Computed values

1. Si(110), with one H on each top Si atom, etch step H2O2(g) → H2O (near the surface, with no covalent bond to it) + O (on the site's own Si and its neighbour Si), with the surface's Si-Si (the named bond) parted (the first reaction of H2O2 near the Si-Si chain bond of (*Si)(*SiH)2Si(OH)), 1.25 nm² cell: transition-state theory on rev-vdW-DF2//r2SCAN+rVV10 (remark: r2SCAN+rVV10 missed its lab check on barriers; a structure isn't fully relaxed; another bond may react more easily) log10 of the rate of crossing the barrier in s⁻¹ (from the gas at 1 Torr, per free site, 25 °C) -2.2, log10 of the rate of crossing the barrier in s⁻¹ (from the gas at 1 Torr, per free site, 250 °C) -0.2, log10 of the rate of crossing the barrier in s⁻¹ (from the gas at 1 Torr, per free site, 600 °C) 1.1, log10 of the rate constant of crossing the barrier in s⁻¹ (from the adsorbed state, 25 °C) 2.8, log10 of the rate constant of crossing the barrier in s⁻¹ (from the adsorbed state, 250 °C) 7.0, log10 of the rate constant of crossing the barrier in s⁻¹ (from the adsorbed state, 600 °C) 9.2
2. amorphous SiO2 with 4.1 F per nm², etch step (*O)3SiF + COF2(g) → (*O)2SiF2 + *OCOF (COF2 breaking the Si-O back bond), at the Si that starts bonded to F at 1.56, O at 1.61, O at 1.62 and O at 1.64 Å, whose 1.64 Å bond breaks, 1.45 nm² cell: transition-state theory on r2SCAN+rVV10 (remark: this method missed its lab check on barriers; one patch of a glass that a learned potential made; one site of one small amorphous model; the surface is metastable, as it has a lower form) log10 of the rate of crossing the barrier in s⁻¹ (from the gas at 1 Torr, per free site, 25 °C) -23.2, log10 of the rate of crossing the barrier in s⁻¹ (from the gas at 1 Torr, per free site, 250 °C) -13.0, log10 of the rate of crossing the barrier in s⁻¹ (from the gas at 1 Torr, per free site, 600 °C) -7.4, log10 of the rate constant of crossing the barrier in s⁻¹ (from the adsorbed state, 25 °C) -18.1, log10 of the rate constant of crossing the barrier in s⁻¹ (from the adsorbed state, 250 °C) -5.5, log10 of the rate constant of crossing the barrier in s⁻¹ (from the adsorbed state, 600 °C) 1.2
3. Ge(111), with one H on each top Ge atom, etch step (*Ge)GeH2Cl + H2O(g) → *GeH + GeH2Cl(OH)(g) (H2O breaking the last Ge-Ge back bond), 1.25 nm² cell: transition-state theory on HSE06-D3(BJ)//r2SCAN+rVV10 with a ωB97M-V cluster correction (remark: r2SCAN+rVV10 missed its lab check on barriers) log10 of the rate of crossing the barrier in s⁻¹ (from the gas at 1 Torr, per free site, 25 °C) -24.5, log10 of the rate of crossing the barrier in s⁻¹ (from the gas at 1 Torr, per free site, 250 °C) -13.2, log10 of the rate of crossing the barrier in s⁻¹ (from the gas at 1 Torr, per free site, 600 °C) -7.1, log10 of the rate constant of crossing the barrier in s⁻¹ (from the adsorbed state, 25 °C) -18.4, log10 of the rate constant of crossing the barrier in s⁻¹ (from the adsorbed state, 250 °C) -6.0